DFT results

MgCd2STe2 (space group P3m1)
functional: LDA
theoretical band gap: 0.4 eV

Co2 Ni1 Pd1 (space group P3m1, #156), Cu substituting for Pd (Cu(Pd)) (next to 3 Co and 9 Pd), x_Cu = 25%
functional: OFR2
spin polarisation near the Fermi level: -61.83 %
net spin moment of the cell: 16.88 μB
largest spin moment on one atom: 1.904 μB

Ag1 Pd1 S4(010) surface (space group P2/c, #13), film thickness 3.9 Å
functional: vdW-DF-cx
theoretical band gap: 0.0 eV

Y3Sc2GaN6 (space group Cm), neutral N vacancy (next to 1 Sc and 5 Y), 36-atom cell
functional: r2SCAN
mean outward shift of the defect site's first shell of neighbours: 0.078 Å
largest shift of a host atom: 0.121 Å

ordered InAs0.5Sb0.5 (space group Pmc21, #26)
functional: r2SCAN
shear modulus (Hill average): 24.76 GPa
Young's modulus (Hill average): 63.68 GPa
Poisson's ratio (Hill average): 0.286
Vickers hardness (empirical estimate): 3.739 GPa
longitudinal speed of sound in a polycrystal: 3.849 km/s
transverse speed of sound in a polycrystal: 2.108 km/s

YbVO3 (space group Pnma), (001) surface, 7.8 Å film
functional: PBEsol
work function: 3.6 eV

Ti2WMoSe8 (space group Imm2), Pb substituting for Ti, 1 in 4
functional: r2SCAN+D3(BJ)
density of states within about 0.4 eV of the Fermi level: 0.338 states/eV per atom

Cr1 Mo8 W2(100) surface (space group C2/m, #12), film thickness 15.3 Å
functional: MACE-MPA-0 (machine-learned potential)
surface energy: 3.5 J/m²